compound	theory	remark	result
MgEr/SiGe(100) contact	r²SCAN with HSE06 band edges	this method failed its lab check; 4f levels left out	electron injection barrier 0.26 eV; hole injection barrier 0.78 eV
single-layer h-BN supported on Ca₂N	r²SCAN+rVV10 with HSE06 band edges	-	electron injection barrier 1.937 eV; hole injection barrier 3.684 eV
NiSi/AlAs(001) contact	r²SCAN with HSE06 band edges	this method failed a lab check: a barrier's change between two contacts on one III–V crystal; this method failed a lab check: a barrier's change between two nitrides or other such compounds on Si or Ge	electron injection barrier 0.88 eV; hole injection barrier 1.11 eV
Ti₅Sn₃/Si(111) contact	r²SCAN with HSE06 band edges	this method failed its lab check	electron injection barrier 0.31 eV; hole injection barrier 0.80 eV
cubic MgAg(110)/cubic GaP(110) interface	r²SCAN+rVV10 with HSE06 band edges	this method failed a lab check: a barrier's change between two metals on one substrate	electron injection barrier 1.20 eV; hole injection barrier 1.01 eV
W(110) in contact with In₂O₃(11−20) (corundum type)	r²SCAN+rVV10 with HSE06 band edges	-	electron injection barrier -0.80 eV
hexagonal AuSn(10-11)/rock-salt MgO(100) interface	r²SCAN+rVV10 with HSE06 band edges	this method failed a lab check: a barrier's change between two metals on one substrate	electron injection barrier 4.05 eV; hole injection barrier 2.65 eV
orthorhombic Y₃Ge₄(001)/cubic Li₂S(111) interface	r²SCAN+rVV10 with HSE06 band edges	this method failed a lab check: a barrier's change between two metals on one substrate	electron injection barrier 1.06 eV; hole injection barrier 3.27 eV
Pt(111) in contact with β-YF3-type YF₃(010)	r²SCAN+rVV10 with HSE06 band edges	-	electron injection barrier 4.64 eV
Cr/SiGe(100) contact	r²SCAN with HSE06 band edges	-	electron injection barrier 0.64 eV; hole injection barrier 0.39 eV
Ni₂B/AlGaN₂(000-1) contact	r²SCAN with HSE06 band edges	this method failed its lab check	electron injection barrier 1.67 eV; hole injection barrier 2.52 eV
film of a-Hf₀.₈Ga₀.₂O₁.₉ on GaN	r²SCAN with hybrid band edges	a learned potential made the glass; this method failed a lab check: barrier for electrons	conduction-band offset ΔE_c (barrier for electrons) 1.573 eV
tetragonal CoPt(100)/rhombohedral KTbS₂(10-11) interface	r²SCAN+rVV10 with HSE06 band edges	this method failed a lab check: a barrier's change between two metals on one substrate; 4f levels left out	electron injection barrier 1.50 eV; hole injection barrier 1.64 eV
film of a-Al₀.₇Si₀.₃O₁.₆₅ on single-layer WS₂	r²SCAN with hybrid band edges	a learned potential made the glass; this method failed its lab check	conduction-band offset ΔE_c (barrier for electrons) 1.896 eV; valence-band offset ΔE_v (barrier for holes) 3.88 eV
P-421c Pd4S(100) on P-4m2 InGaP2(112) [zincblende (110)]	r²SCAN+rVV10 with HSE06 band edges	this method failed a lab check: a barrier's change between two metals on one substrate	electron injection barrier 0.77 eV; hole injection barrier 1.01 eV
rhombohedral Zr₃O(0001)/hexagonal WS₂(0001) interface	r²SCAN+rVV10 with HSE06 band edges	this method failed a lab check: a barrier's change between two metals on one substrate	electron injection barrier 0.64 eV; hole injection barrier 0.86 eV